DFT-r2SCAN predicts that BaAu2O4 [I41/a, tetragonal] has an electron density of states mass of 5.9 m_e, an effective density of conduction states at 300 K of 3.6e+20 per cm³, a distance to the next conduction band of 0.32 eV, a hole mass of 4.8 m_e, a hole density of states mass of 14 m_e and an effective density of valence states at 300 K of 1.3e+21 per cm³. DFT-r2SCAN predicts that Ho3CuSnS7 [P63] has a mean Bader basin volume (Ho) of 15.5 Å³, a mean Bader basin volume (Cu) of 13.4 Å³, a mean Bader basin volume (Sn) of 16.0 Å³ and a mean Bader basin volume (S) of 25.3 Å³. r²SCAN+rVV10 predicts that KIn3I8 [C2/m, monoclinic] has a formation energy of -0.74 eV per atom. DFT-r2SCAN gives RhPd3Si2 [Pmc21] a mean Bader basin volume (Rh) of 16.1 Å³, a mean Bader basin volume (Pd) of 15.6 Å³ and a mean Bader basin volume (Si) of 10.2 Å³. r²SCAN+rVV10 predicts that La5AlS4 [I4/m, tetragonal] has a bulk modulus of 73 GPa. r²SCAN+rVV10 gives Cs12O3Cl5 [P-62m] an electrons outside the atoms per formula unit of 0.33. r²SCAN+rVV10 predicts that Pd2InTe3 [P-3m1, trigonal] has an electrons per atom (filled shells, Pd 4d) of 9.2, a band centre from the Fermi level (filled shells, Pd 4d) of -3.80 eV, an electrons per atom (filled shells, In 5s) of 1.6, a band centre from the Fermi level (filled shells, In 5s) of -4.84 eV, an electrons per atom (filled shells, In 5p) of 1.5 and an electrons per atom (filled shells, Te 5s) of 1.8. DFT-r2SCAN predicts that CaLa3Co [C2/m, monoclinic] has a mean Bader charge (Ca) of 0.72 e, a mean Bader charge (La) of 0.33 e and a mean Bader charge (Co) of -1.69 e. DFT-r2SCAN predicts that Nb3V3Ir2 [Pmm2, orthorhombic] has a reflectance (450 nm) of 63 %, a reflectance (550 nm) of 67 %, a reflectance (633 nm) of 66 % and a reflectance (650 nm) of 67 %. r²SCAN shifted to the HSE06 gap predicts that WO2(TeO3) [Cc] has an onset of direct absorption at 1 per μm of 3.75 eV, a theoretical onset above band gap of 0.15 eV, an onset of direct absorption at 10 per μm of 4.45 eV, a direct absorption at 589 nm of 0.00 per μm and an efficiency of an ideal solar cell 0.5 μm thick by direct absorption of 0.4 %. r²SCAN+rVV10 shifted to the HSE06 gap gives C34H28N6O2 [P-1, triclinic] a refractive index at long wavelengths of 1.84, an electronic permittivity of 3.40, a refractive index at 589 nm of 1.91, a birefringence at long wavelengths of 0.440, a birefringence at 589 nm of 0.513 and a Abbe number of 16. DFT-HSE06 predicts that NaY2US6 [R3, rhombohedral] has a theoretical band gap of 2.83 eV. DFT-r2SCAN predicts that Ir2WAl [P4/mmm, tetragonal] has a unscreened plasma energy of free electrons of 5.90 eV, a sunlight absorbed by an opaque piece of 44 %, a daylight through a 10 nm film of 14 %, a width of hyperbolic range of 0.00 eV and a mean interband ε2 from 800 to 2500 nm of 15. DFT-r2SCAN gives NdMo2SbO9 [C2/c] (remark: 4f levels left out) a theoretical band gap of 3.50 eV. DFT-r2SCAN gives Sc4Ga3 [R-3, rhombohedral] a log moment slope with log volume of 0.32 and a hydrostatic bulk modulus of 78.9 GPa. DFT-r2SCAN predicts that La3IrAl3Si2 [P-62m, hexagonal] has a shear modulus of 46.5 GPa, a Young's modulus of 117 GPa, a Poisson ratio of 0.26, a density of 6.21 g/cm³, a hydrostatic bulk modulus of 80.6 GPa and a universal anisotropy index of 1.4.